First-principles data

Crystal & Symmetry & Theory & Cell parameter a [Å] & Lattice parameter b [Å] & Cell parameter along the c axis [Å] & D$_{calc}$ [g/cc] & Mean distance to the closest neighbouring atom [Å] & d$_{min}$(Bi–first shell) [Å] \\
\hline
Hf$_{2}$BiNaO$_{6}$ & #44 & HSE06 hybrid DFT & 5.767 & 7.954 & 5.763 & 8.604 & 2.114 & 2.293 \\